Calculated properties

[HSE06] wurtzite gallium nitride in P6₃mc, point defect Nb_Ga, charge 0, spin 1, about C3v symmetry, nucleus: Ga with 4 N at 1.94 to 1.97 Å, 3.09 Å from the atom with the most spin, mean of 3 alike (remark: the isotropic part lacks core polarization): isotropic ⁶⁹Ga hyperfine coupling a = 57.2 MHz, axial ⁶⁹Ga hyperfine coupling b (A∥ = a + 2b) = 1.56 MHz